Computed values

According to HSE06-D3(BJ)//r²SCAN+rVV10, the reaction N-H* + Ru(EtCp)(NC4H4) → N-Ru(EtCp)* + pyrrole (Ru(EtCp)(NC4H4) = (ethylcyclopentadienyl)(pyrrolyl)ruthenium) on NH2/NH-terminated amorphous Si3N4 (4.3 NH2/nm², 4.3 NH/nm²) (simulation cell cross-section 1.16 nm²) (remark: not checked against measurements; its edge-sharing tetrahedra may be unusually reactive; one patch of a glass that a learned potential made; the slab has a lower form) has a reaction energy (from the separated reactants to the separated products, with the surface annealed) of 0.66 eV. At the r²SCAN+rVV10 level, the reaction Ru(dmpd)* + H2 → RuH(dmpd)* + H* (with that H on an atom that held the fragment) on O-Ru(dmpd)*-decorated amorphous Ta2O5 (4.7 OH per nm²), made by O-H* + Ru(dmpd)2 → O-Ru(dmpd)* + Hdmpd (simulation cell cross-section 1.27 nm²) (remark: not checked against measurements; a lower path may exist; an unconfirmed saddle; one patch of a glass that a learned potential made; the precursor's own reaction is doubtful; the slab has a lower form) shows a transition-state energy (relative to the separated reactants) of 0.68 eV. According to transition-state theory on HSE06-D3(BJ)//r²SCAN+rVV10, MoCl5 adsorbed on 2×1-reconstructed Si(100) with both atoms of each dimer terminated by one Cl apiece (simulation cell cross-section 1.18 nm²) (remark: not checked against measurements) has a log10 of the rate constant of molecular desorption in s⁻¹ (150 °C) of 11.7 and a log10 of the rate constant of molecular desorption in s⁻¹ (250 °C) of 12.6. At the r²SCAN+rVV10 level, the reaction O-H* + TiI4 → O-TiI3* + HI at a full inhibitor layer of (dimethylamino)trimethylsilane (bound by SiMe3(NMe2) + H* → SiC3H9* + C2H7N; 2.8 per nm²) on a-SiO2 with a surface OH coverage of 4.1 per nm² (simulation cell cross-section 1.45 nm²) (remark: one patch of a glass that a learned potential made; the slab has a lower form) shows a Bader charge of the reacting O atom at the transition state of -1.44 e, a Bader charge of the reacting H atom at the transition state of 0.47 e, a Bader charge of the reacting Ti atom at the transition state of 1.79 e and a Bader charge of the reacting I atom at the transition state of -0.48 e. At the transition-state theory on optB88-vdW//r²SCAN+rVV10 level, tetrakis(dimethylamido)hafnium adsorbed on a full inhibitor layer of butanethiol (bound by BuSH → C4H9S* + ½ H2; 5.3 per nm²) on tungsten (110) surface with an ordered (2×1) oxygen adlayer in three-fold hollows at half-monolayer coverage (at a gas pressure of 10 Pa, in a 1.70 nm² simulation cell) (remark: not checked against measurements; with estimated vibrations) shows a log10 of the equilibrium fractional coverage by the intact molecule, ignoring reactions (250 °C) of -8.1. According to transition-state theory on r²SCAN+rVV10, MoOCl4 adsorbed on amino-functionalized HfO2(001) (monoclinic phase, μ-NH2 coverage 3.8/nm², μ-OH coverage 3.8/nm²) (simulation cell cross-section 1.06 nm²) (remark: not checked against measurements; the slab has a lower form) has a Arrhenius activation energy of molecular desorption (250 °C) of 1.22 eV, a log10 of the prefactor of molecular desorption in s⁻¹ (250 °C) of 18.1, a log10 of the rate constant of molecular desorption in s⁻¹ (150 °C) of 3.6, a log10 of the rate constant of molecular desorption in s⁻¹ (250 °C) of 6.4, a log10 of the rate constant of molecular desorption in s⁻¹ (350 °C) of 8.3 and a log10 of the rate constant of molecular desorption in s⁻¹ (450 °C) of 9.6. At the transition-state theory on r²SCAN+rVV10 level, the reaction Ru(tmm)(CO)3 → Ru(tmm)(CO)2* + CO* (Ru(tmm)(CO)3 = tricarbonyl(trimethylenemethane)ruthenium) at a full inhibitor layer of butanoic acid (bound by nPrCOOH → C4H7O2* + ½ H2; 5.6 per nm²) on clean (100)-oriented TiN surface (at a gas pressure of 10 Pa, in a 1.78 nm² simulation cell) (remark: not checked against measurements; from a constrained structure, not a true saddle; its electronic state is in doubt; with estimated vibrations) shows a Arrhenius activation energy of the reaction from the adsorbed state (250 °C) of 4.62 eV, a log10 of the prefactor of the reaction from the adsorbed state in s⁻¹ (250 °C) of 11.3 and a log10 of the rate constant of the reaction from the adsorbed state in s⁻¹ (250 °C) of -33.3. At the r²SCAN+rVV10 level, bis(ethylcyclopentadienyl)manganese adsorbed on clean ruthenium (0001) surface (simulation cell cross-section 1.01 nm²) (remark: crowded by its periodic images; the adsorbed molecule has a nearly broken bond; the gas's spin state is unsure) shows a molecular adsorption energy (negative if bound) of -4.54 eV. According to r²SCAN+rVV10, a full inhibitor layer of butanethiol (bound by BuSH → C4H9S* + ½ H2) on clean copper (100) surface (in-plane cell area 1.01 nm², areal density of 5.9 molecules/nm²) (remark: this method missed its lab check on layers' densities and losses) has a mean reaction energy per molecule of -1.80 eV. At the transition-state theory on rev-vdW-DF2//r²SCAN+rVV10 level, MoCl5 adsorbed on pristine cubic TaN(100), distorted (at a gas pressure of 10 Pa, in a 1.54 nm² simulation cell) (remark: not checked against measurements; a structure isn't fully relaxed; includes a rearrangement of the surface; its electronic state is in doubt; the ideal slab's distortion is peculiar to this cell) shows a log10 of the equilibrium fractional coverage by the intact molecule, ignoring reactions (250 °C) of 0.0. According to transition-state theory on HSE06-D3(BJ)//r²SCAN+rVV10, bis(acetylacetonato)dioxomolybdenum adsorbed on a full inhibitor layer of aniline (bound by aniline + OH* → C6H6N* + H2O; 4.5 per nm²), less one molecule per cell, on a-Al2O3 with a surface OH coverage of 7.2 per nm² (simulation cell cross-section 1.11 nm²) (remark: not checked against measurements; crowded by its periodic images; one patch of a glass that a learned potential made; the slab has a lower form; with estimated vibrations) has a Arrhenius activation energy of molecular desorption (250 °C) of 0.83 eV, a log10 of the rate constant of molecular desorption in s⁻¹ (150 °C) of 8.6, a log10 of the rate constant of molecular desorption in s⁻¹ (250 °C) of 10.5 and a log10 of the rate constant of molecular desorption in s⁻¹ (350 °C) of 11.8. At the transition-state theory on rev-vdW-DF2//r²SCAN+rVV10 level, the reaction CoCp2 → Co(C5H5)* + C5H5* (CoCp2 = bis(cyclopentadienyl)cobalt) at a full inhibitor layer of acetic acid (bound by AcOH → C2H3O2* + ½ H2; 6.8 per nm²) on bare Co(0001) (1.47 nm² cell, gas at 10 Pa) (remark: not checked against measurements; a structure isn't fully relaxed; a surface atom is drawn up, over an unknown barrier; from a constrained structure, not a true saddle; its electronic state is in doubt; with estimated vibrations) shows a log10 of the rate constant of the reaction from the adsorbed state in s⁻¹ (250 °C) of -31.6. According to transition-state theory on optB88-vdW//r²SCAN+rVV10, the reaction GeCl4 → GeCl3* + Cl* (opening one of the surface's Si-Ge bonds) on Si0.5Ge0.5(100)-(2×1), with one Cl on each dimer atom (1.22 nm² cell, gas at 10 Pa) (remark: r2SCAN+rVV10 missed its lab check on sticking probabilities; a lower path may exist; one random arrangement of the alloy; the product can fall back, so it assumes a further step that takes 1 s) has a log10 of the net rate per site in s⁻¹, ignoring competing reactions (150 °C) of -25.4, a log10 of the net rate per site in s⁻¹, ignoring competing reactions (250 °C) of -20.4, a log10 of the net rate per site in s⁻¹, ignoring competing reactions (350 °C) of -17.6 and a log10 of the net rate per site in s⁻¹, ignoring competing reactions (450 °C) of -16.8. At the transition-state theory on optB88-vdW//r²SCAN+rVV10 level, the reaction MoCl5 → MoCl4* + Cl* at a full inhibitor layer of (dimethylamino)trimethylsilane (bound by SiMe3(NMe2) → SiC3H9* + C2H6N*; 1.1 per nm²), less one molecule per cell, on Mo(110), with half a layer of O in threefold hollows (2×1) (1.82 nm² cell, gas at 10 Pa) (remark: not checked against measurements; an upper limit; with estimated vibrations) shows a log10 of the reaction probability per collision (400 °C) of 0.0. According to rev-vdW-DF2//r²SCAN+rVV10, the reaction Mo(cht)(CO)3 → Mo(cht)(CO)2* + CO (Mo(cht)(CO)3 = tricarbonyl(cycloheptatriene)molybdenum) on amorphous WO3 with 4.1 OH/nm² (model of the native oxide on W) (simulation cell cross-section 1.46 nm²) (remark: not checked against measurements; one patch of a glass that a learned potential made; the path was followed in a higher electronic state) has a reaction energy (from the separated reactants to the adsorbed products) of 0.73 eV. At the r²SCAN+rVV10 level, the reaction C4H12NSi* + H2O → C4H13NOSi + H* at a full inhibitor layer of bis(dimethylamino)dimethylsilane (bound by SiMe2(NMe2)2 + H* → SiC4H12N* + C2H7N; 2.0 per nm²) on amorphous MoO3 with 4.1 OH/nm² (model of the native oxide on Mo) (simulation cell cross-section 1.46 nm²) (remark: this method missed its lab check on layers' densities and losses; from a constrained structure, not a true saddle; one patch of a glass that a learned potential made) shows an activation barrier (from the adsorbed state) of 0.73 eV and a transition-state energy (relative to the separated reactants) of -0.17 eV.